Crystal  Space group  System  Method  Defect formation enthalpy ΔHf [eV]
hexagonal AuCeSn  P6₃mc  neutral gold-site vacancy, gold-rich environment  DFT-r2SCAN  1.5
monoclinic BaO₄Sb₂  C2/m  neutral oxygen-site vacancy, Wyckoff 4i, x = 0.4, y = 0, z = 0.29, oxygen-rich growth  r²SCAN+rVV10  4.2
monoclinic B₂Na₄O₅  C2/c  neutral sodium-site vacancy, 8f (0.13, 0.04, 0.42), under sodium-rich growth conditions  DFT-r2SCAN  4.0
orthorhombic CaPdSn  Pnma  neutral calcium-site vacancy, calcium-rich environment  DFT-r2SCAN  2.8
1T-Se₂Ti  -  neutral selenium-site vacancy, selenium-rich environment  r²SCAN+rVV10  2.2
Sr3CoPtO6  C2/c  neutral Co vacancy, Co-rich  r²SCAN+U  3.1
AsCV₂ MAX phase  -  neutral carbon-site vacancy, carbon-rich environment  DFT-r2SCAN  1.9
α-GaGeTe  -  neutral germanium-site vacancy, germanium-rich environment  r²SCAN+rVV10  1.3
cubic Cr₃NNb₃  Fd3̄m  neutral chromium-site vacancy, Wyckoff 32e, x = 0.2, y = 0.2, z = 0.2, chromium-rich growth conditions  DFT-r2SCAN  2.4
rhombohedral STc₃Te₄Th₈  R3̄m  neutral sulfur-site vacancy, sulfur-rich environment  r²SCAN+rVV10  4.6
cubic OZn  F4̄3m  neutral oxygen-site vacancy, oxygen-rich environment  DFT-r2SCAN  4.0
orthorhombic Al₄NdNi  Cmcm  neutral nickel-site vacancy, nickel-rich environment  DFT-r2SCAN  2.1